Calculated properties

formula, system, method, remark, "log10 of the net rate per site in s⁻¹, ignoring competing reactions (150 °C)", "log10 of the net rate per site in s⁻¹, ignoring competing reactions (250 °C)", "log10 of the net rate per site in s⁻¹, ignoring competing reactions (350 °C)"
amorphous SiO2 with 4.1 OH per nm², "reaction O-H* + Ru(tmm)(CO)3 → O-Ru(CO)3(tmm·H)* (Ru(tmm)(CO)3 = tricarbonyl(trimethylenemethane)ruthenium) at a full inhibitor layer of tris(dimethylamino)(methyl)silane (bound by SiMe(NMe2)3 + H* → SiC5H15N2* + C2H7N; 1.4 per nm²), less one molecule per cell,, 1.45 nm² cell, gas at 10 Pa", transition-state theory on ωB97M-V//r2SCAN+rVV10, "not checked against measurements; one patch of a glass that a learned potential made; the product can fall back, so it assumes a further step that takes 1 s; the slab has a lower form; with estimated vibrations", -4.7, -4.1, -4.3